DFT (PBEsol) run on Ru5Ir6Co(001) surface (Immm), film 11.3 angstroms in thickness finished: total magnetic moment per atom = 0.07 μB/atom
SOGGA run on RbNiInCl6 (P312), (11-20) surface, 6.3 Å film finished: total magnetic moment per atom = 0.22 μB/atom
BEEF-vdW run on Eu3Bi2S4F4 (I4/mmm), two-dimensional crystal, layer count 2 finished: total magnetic moment per atom = 1.57 μB/atom
GAM run on Cr2GaN (R3m) finished: total magnetic moment per atom = 0.92 μB/atom
HISS run on Mn3Ni (I4/mmm), (100) surface, 3.5 Å film finished: total magnetic moment per atom = 3.48 μB/atom
DFT (PBEsol) run on MnNiGe(001) surface (Pnma), film 10.5 angstroms in thickness finished: total magnetic moment per atom = 1.03 μB/atom
DFT-LDA run on RhNi3 (Pm-3m) finished: total magnetic moment per atom = 0.50 μB/atom
PBEsol+SOC run on Fe3Ga2(10-11) surface (R-3m), film 6.7 angstroms in thickness finished: total magnetic moment per atom = 1.38 μB/atom
DFT (PBEsol) run on Ir4Co (R-3m) finished: total magnetic moment per atom = 0.32 μB/atom
r2SCAN meta-GGA run on Rb2NaRuF6(110) surface (Fm-3m), film 6.0 angstroms in thickness finished: total magnetic moment per atom = 0.10 μB/atom
HISS run on Rb2NiBr5(100) surface (I4mm), film 11.1 angstroms in thickness finished: total magnetic moment per atom = 0.12 μB/atom
N12 run on RhPtNiGa(110) surface (F-43m), film 8.4 angstroms in thickness finished: total magnetic moment per atom = 0.24 μB/atom
r2SCAN meta-GGA run on ScFe4As2 (P42/mnm), (100) surface, 10.4 Å film finished: total magnetic moment per atom = 1.58 μB/atom
DFT (PBEsol) run on Sr2FeO3(010) surface (Immm), film 7.6 angstroms in thickness finished: total magnetic moment per atom = 0.50 μB/atom
r2SCAN meta-GGA run on NbFeNi2 (I4/mmm), (100) surface, 5.4 Å film finished: total magnetic moment per atom = 0.58 μB/atom
vdW-DF-C09 run on Rh3Co4 (R3m) finished: total magnetic moment per atom = 1.02 μB/atom